DFT results

Task: estimate the DFT-r2SCAN result for the neutral He interstitial in ZnPt₆W (P4/mmm) (32-atom supercell).
Answer: density of states N(E) averaged over approximately EF ± 0.4 eV 0.506 states/eV per atom